First-principles data

At the GGA-PBEsol level, orthorhombic Al2PtRu2Ti (Cmmm) shows a heat of formation of -0.87 eV/atom.